First-principles data

compound, system, method, remark, energy of the transition state relative to the neutral passivated site alone and HF in the gas [eV], energy of the final state relative to the neutral passivated site alone and HF in the gas [eV], reaction energy from separated reactants to separated products [eV]
interfacial Si dangling bond with two Si and one Ge neighbours at SiO₂ on Si₀.₅Ge₀.₅(001) coherently strained to Si, "0.8 Å into the Si0.5Ge0.5 from interface 2, total charge 0, reaction: Si-H + HF → Si-F + H2", HSE, one path at one site in one model; not checked against measurements, 1.65, -0.09, -0.72